Computed values

ordered Ti2In0.5Ga0.5 (C2/m) by DFT-PBEsol (remark: without LO-TO splitting) => top optical phonon 284 cm-1
ordered Hg0.375Zn0.625S0.5Te0.5 (Pm), S_Te^× (site 3 of 4), supercell size: 32 atoms by DFT (r2SCAN) => mean outward shift of the defect site's first shell of neighbours -0.196 Å, largest shift of a host atom 0.263 Å